(2×2)-O_hcp/Ru(0001) at θ_O = 0.25, surface Ru atom (bonded to H and 9 Ru; 1.2 Å below the adsorbate-free surface's top heavy atom; one of 2 alike) beside intact adsorbed HfCp(NMe2)3, adsorbed at an areal density of 0.99/nm² | r2SCAN+rVV10 | internuclear distance of the ruthenium-hydrogen bond 1.93 Å | Ru-Ru bond length (min) 2.56 Å | largest bonded Ru–Ru distance 2.71 Å
bare RuAl(110), surface Ru atom (bonded to H, 6 Al and 4 Ru; level with the adsorbate-free surface's top heavy atom; one of 4 alike) beside reacted Si2H6 (split into 2 × SiH (on Ru) and 4 × H (on Ru)), coverage 1.00 per nm² | r2SCAN+rVV10 (remark: other products may be lower) | internuclear distance of the ruthenium-hydrogen bond 1.88 Å | length of the shortest ruthenium–aluminum bond 2.55 Å | maximum bond distance r_max(Ru–Al) 2.60 Å | Ru-Ru bond length (min) 2.95 Å | largest bonded Ru–Ru distance 3.01 Å